DFT results

formula  case  functional  remark  result
low-density a-InGaZnO₄ model with ρ = 5.53 g·cm⁻³  O atom (bonded to 1 In and 2 Ga; 3.69 Å from the defect) at an O vacancy (charge +2; the missing O was bonded to 2 In and 1 Zn; nearest metals In at 2.2 Å, In at 2.4 Å, Zn at 2.6 Å, Zn at 3.7 Å and Zn at 3.7 Å)  HSE06 on r2SCAN geometries  such values missed their lab check; a learned potential made the glass  quadrupole coupling C_Q of ¹⁷O 6.16 MHz
amorphous mixed oxide of indium, gallium and zinc in the atomic proportions 10:1:1  O atom (bonded to 2 In and 1 Zn; 3.42 Å from the defect) at an O vacancy (charge 0; the missing O was bonded to 3 In; nearest metals In at 1.4 Å, In at 2.1 Å, In at 2.2 Å, In at 3.2 Å and In at 3.6 Å)  DFT-r2SCAN  such values missed their lab check; a learned potential made the glass  quadrupole coupling C_Q of ¹⁷O 4.34 MHz; field-gradient asymmetry η 0.70
amorphous mixed oxide of indium, gallium and zinc in the atomic proportions 5:1:3  O atom (bonded to 1 In, 1 Ga and 2 Zn; to 1 Ga and 2 Zn without the defect; 2.77 Å from the defect) at interstitial H (charge -1; as H on metal; nearest metals In at 1.8 Å, Ga at 2.0 Å, Ga at 2.6 Å, Zn at 2.8 Å and In at 3.4 Å)  HSE06 on r2SCAN geometries  such values missed their lab check; a learned potential made the glass; usually not the lowest form at this charge  quadrupole coupling C_Q of ¹⁷O -3.20 MHz
amorphous In-Ga-Zn oxide (In:Ga:Zn = 3:2:1)  O atom (bonded to 3 In; 3.49 Å from the defect) at an O vacancy (charge +2; the missing O was bonded to 2 In, 1 Ga and 1 Zn; nearest metals Zn at 2.5 Å, In at 2.8 Å, Ga at 2.8 Å, In at 3.3 Å and In at 3.5 Å)  DFT-r2SCAN  such values missed their lab check; a learned potential made the glass; includes a lasting rearrangement of the glass  quadrupole coupling C_Q of ¹⁷O 6.25 MHz; field-gradient asymmetry η 0.23
amorphous In-Ga-Zn oxide (In:Ga:Zn = 1:3:2)  O atom (bonded to 1 In and 2 Ga at 1.88 to 2.17 Å), defect-free, quenched sample 3  LAK on r2SCAN geometries  such values missed their lab check; a learned potential made the glass  quadrupole coupling C_Q of ¹⁷O 2.94 MHz
amorphous In-Ga-Zn oxide (In:Ga:Zn = 2:3:1)  O atom (bonded to 1 In, 1 Ga and 1 Zn; to 1 In, 2 Ga and 1 Zn without the defect; 1.95 Å from the defect) at an O vacancy (charge +2; the missing O was bonded to 2 Ga and 1 Zn; nearest metals Zn at 1.6 Å, Ga at 2.4 Å, Ga at 2.7 Å, Zn at 3.5 Å and Ga at 3.5 Å)  DFT-r2SCAN  such values missed their lab check; a learned potential made the glass  quadrupole coupling C_Q of ¹⁷O 4.40 MHz; field-gradient asymmetry η 0.57
amorphous mixed oxide of indium, gallium and zinc in the atomic proportions 1:1:4  O atom (bonded to 1 In, 1 Ga and 2 Zn; 3.27 Å from the defect) at an O vacancy holding one H (charge -1; as H on metal; the missing O was bonded to 1 Ga and 2 Zn; nearest metals Zn at 1.6 Å, Zn at 1.7 Å, Zn at 2.1 Å, Zn at 2.2 Å and Zn at 3.3 Å)  LAK on r2SCAN geometries  such values missed their lab check; a learned potential made the glass; it may ionize in a larger cell; metals trap two of the electrons, and in HSE06 such forms are almost never as stable as charge +1; includes a lasting rearrangement of the glass; the sign means little, as η is near 1  quadrupole coupling C_Q of ¹⁷O -3.08 MHz
indium zinc oxide (amorphous, 1 In per 1 Zn)  O atom (of a hydroxyl; neighbours In at 2.09 Å (which has 5 O), Zn at 2.21 Å (5 O), In at 2.24 Å (6 O); H at 1.005 Å; 1.0 Å from the defect) at interstitial H (charge +1; as a hydroxyl; nearest metals In at 2.5 Å, In at 2.7 Å, In at 2.7 Å, Zn at 2.8 Å and Zn at 2.9 Å)  HSE06 on r2SCAN geometries  such values missed their lab check; a learned potential made the glass; includes a lasting rearrangement of the glass; the sign means little, as η is near 1  quadrupole coupling C_Q of ¹⁷O 4.76 MHz; field-gradient asymmetry η 0.73
amorphous mixed oxide of indium, gallium and zinc in the atomic proportions 2:2:1  O atom (bonded to 1 In and 2 Ga; 3.86 Å from the defect) at interstitial H (charge -1; as H on metal; nearest metals In at 1.7 Å, Ga at 2.5 Å, Ga at 2.6 Å, Zn at 3.2 Å and Ga at 3.3 Å)  HSE06 on r2SCAN geometries  such values missed their lab check; a learned potential made the glass; usually not the lowest form at this charge; includes a lasting rearrangement of the glass  quadrupole coupling C_Q of ¹⁷O 4.83 MHz
amorphous In2O3  O atom (bonded to 4 In; 3.98 Å from the defect) at an O vacancy holding two H (charge +2; as one H on metal and a hydroxyl; the missing O was bonded to 4 In; nearest metals In at 1.9 Å, In at 2.2 Å, In at 2.3 Å, In at 2.5 Å and In at 3.7 Å)  DFT-r2SCAN  such values missed their lab check; a learned potential made the glass  quadrupole coupling C_Q of ¹⁷O 2.02 MHz; field-gradient asymmetry η 0.24
amorphous In-Ga-Zn oxide (In:Ga:Zn = 5:1:6)  O atom (bonded to 1 In, 1 Ga and 1 Zn; 3.14 Å from the defect) at an O vacancy (charge 0; the missing O was bonded to 2 In and 1 Ga; nearest metals Ga at 1.5 Å, In at 1.8 Å, Zn at 3.2 Å, In at 3.3 Å and Zn at 3.4 Å)  DFT-r2SCAN  such values missed their lab check; a learned potential made the glass; includes a lasting rearrangement of the glass  quadrupole coupling C_Q of ¹⁷O 3.01 MHz; field-gradient asymmetry η 0.37
amorphous mixed oxide of indium, gallium and zinc in the atomic proportions 2:1:1  O atom (bonded to 3 In and 1 Zn; 3.52 Å from the defect) at an O vacancy (charge +2; the missing O was bonded to 1 In and 2 Ga; nearest metals In at 2.0 Å, Ga at 2.6 Å, Ga at 2.7 Å, Zn at 3.1 Å and Zn at 3.3 Å)  LAK on r2SCAN geometries  such values missed their lab check; a learned potential made the glass  quadrupole coupling C_Q of ¹⁷O 1.56 MHz
indium gallium oxide (amorphous, 3 In per 1 Ga)  O atom (bonded to 2 In and 1 Ga; 3.37 Å from the defect) at an O vacancy holding one H (charge -1; as H on metal; the missing O was bonded to 1 In and 2 Ga; nearest metals Ga at 1.7 Å, Ga at 1.9 Å, In at 2.0 Å, In at 3.2 Å and Ga at 3.2 Å)  LAK on r2SCAN geometries  such values missed their lab check; a learned potential made the glass; it may ionize in a larger cell; metals trap two of the electrons, and in HSE06 such forms are almost never as stable as charge +1  quadrupole coupling C_Q of ¹⁷O 3.47 MHz
gallium zinc oxide (amorphous, 2 Ga per 1 Zn)  O atom (bonded to 3 Ga; 3.66 Å from the defect) at an O vacancy holding two H (charge +2; as one H on metal and a hydroxyl; the missing O was bonded to 3 Ga; nearest metals Ga at 1.6 Å, Ga at 2.0 Å, Ga at 2.3 Å, Zn at 3.1 Å and Ga at 3.2 Å)  LAK on r2SCAN geometries  such values missed their lab check; a learned potential made the glass  quadrupole coupling C_Q of ¹⁷O 5.14 MHz
amorphous mixed oxide of indium, gallium and zinc in the atomic proportions 1:4:1  O atom (bonded to 4 Ga; to 3 Ga without the defect; 2.64 Å from the defect) at an O vacancy holding one H (charge -1; as H on metal; the missing O was bonded to 3 Ga; nearest metals Ga at 1.5 Å, Ga at 1.6 Å, Ga at 2.1 Å, Ga at 2.7 Å and Ga at 3.4 Å)  HSE06 on r2SCAN geometries  such values missed their lab check; a learned potential made the glass; metals trap two of the electrons, and in HSE06 such forms are almost never as stable as charge +1  quadrupole coupling C_Q of ¹⁷O 2.51 MHz
indium zinc oxide (amorphous, 1 In per 2 Zn)  O atom (bonded to 2 In and 2 Zn; 2.43 Å from the defect) at an O vacancy (charge +2; the missing O was bonded to 3 In and 2 Zn; nearest metals Zn at 2.2 Å, In at 2.4 Å, In at 2.4 Å, Zn at 2.4 Å and In at 2.6 Å)  LAK on r2SCAN geometries  such values missed their lab check; a learned potential made the glass; the sign means little, as η is near 1  quadrupole coupling C_Q of ¹⁷O 1.54 MHz